We ran optB88-vdW//r²SCAN+rVV10 on the reaction [C2F3O2]* + Mo(CO)6 → [C2F3O2]Mo(CO)5* + CO at a full inhibitor layer of CF3COOH (bound by CF3COOH → C2O2F3* + ½ H2; 5.6 per nm²), less one molecule per cell, on bare (100) face of TiN (1.78 nm² of surface per supercell) (remark: not checked against measurements; from a constrained structure, not a true saddle) and found that its ΔE$_{TS}$ (vs. separated reactants) is 4.18 eV and its surface reaction barrier starting from the adsorbed state is 5.06 eV.